r2SCAN meta-GGA run on a-InGaZnO4, O atom (neighbours Ga at 1.89 Å (which has 4 O), Zn at 2.01 Å (4 O), Zn at 2.11 Å (4 O), In at 2.17 Å (5 O); 2.4 Å from the defect) at an O vacancy holding one H (charge +1; as H on metal; the missing O was bonded to 2 In and 1 Zn; nearest metals In at 2.1 Å, In at 2.1 Å, Zn at 2.3 Å, Ga at 2.9 Å and Zn at 3.1 Å) (remark: not checked against measurements; a learned potential made the glass; the structure isn't a minimum in HSE06; without the cell's charged background, about 0.2 eV higher per unit of positive charge; with the core hole its sign may differ) finished: ΔEB(O 1s, initial state) with respect to the pristine-film O average = 0.81 eV, initial-state O 1s core-level shift (CLS) from the same atom's binding energy in the pristine structure = 0.79 eV